Simulation summary

crystal, space group, theory, net spin moment [μ_B/atom]
trigonal Lu3SeS2, P-3m1, r2SCAN meta-GGA, 0.0